formula  case  theory  on-site force constant of Br along the softest direction [eV/Å²]  middle eigenvalue of the on-site force-constant matrix of Br [eV/Å²]  maximum principal value of the onsite force-constant tensor Φ_ii of the bromine atom [eV/Å²]
beta-Ga₂O₃  Br at the O position, O site, CN = 3, incl. 2 Ga_oct, q = +1  hybrid DFT (HSE06)  8.5  10.1  16.5